Ge2H12B2N2 (P21/c), under 4 GPa by LC-ωPBE -> computed E_gap 9.65 eV
NaAgCdSeS (P3m1) by r2SCAN -> atomic volume 22.9 Å³ per atom
α-arsenic telluride, strained +4.5% in shear between [001] and [010] by rev-vdW-DF2 -> E_strain 7.178 meV per atom, shear stress 1.771 GPa
copper yttrium manganese selenide Cu2YMnSe4 (I-42m) by r2SCAN -> magnetic moment per atom 0.50 Bohr magnetons per atom
lutetium indium carbide LuIn3C3 (P63/mmc) by PET-OMat-S (machine-learned potential) -> atomic volume 16.3 Å³ per atom
LuGaB2O6 (R-3), (0001) biaxial strain, ε = +3% by r2SCAN -> atomic volume 10.2 Å³ per atom
BaCrS2 (P4/nmm), +3% biaxial strain in the (001) plane by TM -> computed E_gap 0.00 eV
titanium vanadium niobium sulfide TiVNb2S8 (P-3m1) by r2SCAN -> magnetic moment per atom 0.09 Bohr magnetons per atom
MgNbOsAl (F-43m) by N12 -> m_e* 0.34 mₑ
GeClBr (C2/m), at 4 GPa by GLLB-SC -> hole eff. mass (directional harmonic avg.) 1.058 mₑ
intermetallic Zr2CoNiPb2 (P-4m2) by PBEsol -> magnetic moment per atom 0.11 Bohr magnetons per atom
intermetallic MnAg9Au2 (P4/mmm), at the lattice parameters of MnPd9Au2 by PBEsol -> density of electronic states g(E) within roughly 0.4 eV on either side of the Fermi level 0.340 states/eV per atom, electron spin polarization in an energy window around E_F -35.53 %, largest single-site spin moment (m_max) 3.803 Bohr magnetons, magnetocrystalline anisotropy energy E_MCA (positive favors an easy axis) -0.051 meV per atom, magnetocrystalline anisotropy constant K (K > 0 for an easy axis) -0.546 MJ/m³, M_orb for the most magnetic atomic species 0.000 Bohr magnetons